AlIn3O6 (#146) by HSEsol → computed E_g^dir 3.103 eV
tetragonal lead(II) titanate, -1% biaxial strain in the (001) plane by PBE0 → computed E_g^dir 4.621 eV
ZrHf3O8 (#111), -2.4% biaxial strain in the (001) plane by HSE06@PBE → computed E_g^dir 6.533 eV
AlScCu2O4 (#164) by rSCAN → computed E_g^dir 2.507 eV